At the SevenNet-0 (machine-learned potential) level, Rb4Ta3NbO12 (Im-3m) shows a B_0 of 182 GPa. According to r²SCAN, H2V2O5 (C2/m) (biaxially strained by +1.2% in the (001) plane) has a first-shell O bond distance (max.) of 1.776 Å and an out-of-plane strain normal to (001) of -0.109 %. At the SOGGA11 level, Zr3ZnP (Cmcm) (same cell size and shape as Zr3SiP) shows an electronic DOS in a window of about ±0.2 eV centered on the Fermi energy of 1.022 states/eV per atom. According to vdW-DF, Na2CuF4 (P2_1/c) has a net magnetic moment μ of 0.14 μB/atom. At the GGA-PBEsol level, Hf2Zr2RuRh3 (P1) shows a V/N of 17.3 Å^3/atom. According to WC, Sc3GaAl3N7 (R3m) (+2% uniaxial deformation along [1-100], cell otherwise fixed) has a calculated band gap E_g of 0.89 eV. According to HSE, CsInZnSe2 (Cmme) has a calculated band gap E_g of 0.52 eV. At the MVS level, C6H8S4 (P1) (under 4 GPa) shows a m_e* of 2.73 mₑ. At the DFT-LDA level, C20H17ClN2O4 (P1) (under 1.5 GPa) (remark: doubtful) shows a hole effective mass (harmonic mean over directions) of 2.787 mₑ. At the PET-MAD-S 1.6+D3(BJ) (machine-learned potential) level, AlTeF (P-1) shows a B_0 of 22 GPa. At the optB86b-vdW level, KRuO3 (Pm-3m) shows an electronic DOS in a window of about ±0.4 eV centered on the Fermi energy of 0.763 states/eV per atom. According to r²SCAN, Sc2TiO (P6_3/mmc) has a V/N of 16.0 Å^3/atom.